Computed values

r²SCAN run on 4H-silicon carbide in P63mc, no. 186, C(Si)–B(Si), 4H polytype, charge +1, C1 symmetry, local vibrational mode: the 2nd highest of 5 found about its light atoms, mostly of atoms other than the defect's C and B, in a phonon gap (remark: the structure may be metastable in r2SCAN; the structure changed as it relaxed; further local modes may be missing) finished: modal kinetic energy fraction (one C at 1.64 Å from the defect C) = 0.28, modal kinetic energy fraction (one C at 1.62 Å from the defect C) = 0.20, modal kinetic energy fraction (one C at 1.50 Å from the defect C) = 0.05, KE(defect C)/KE(mode) = 0.03, modal kinetic energy fraction (one C at 1.85 Å from the defect C) = 0.03, kinetic energy distribution (KED) fraction for one carbon atom 1.64 Å from the defect's boron = 0.02
r²SCAN run on diamond cubic Si in Fd-3m, Te on Si's site next to interstitial N, charge +1, Cs symmetry, local vibrational mode: the highest of 3 finished: KE(defect N)/KE(mode) = 0.81, kinetic energy distribution (KED) fraction for one silicon atom 1.71 Å from the defect's nitrogen = 0.08, kinetic energy distribution (KED) fraction for one silicon atom 1.74 Å from the defect's nitrogen = 0.07, kinetic energy distribution (KED) fraction for one silicon atom 1.76 Å from the defect's nitrogen = 0.04, angle between ⟨111⟩ and the displacement of the defect N atom = 9 degrees